First-principles data

According to GGA-PBEsol, Co2Ag [I4/mcm] (on the lattice of Co2Cu) has an average Ag-site bond length (10 nearest neighbors) of 2.397 Å.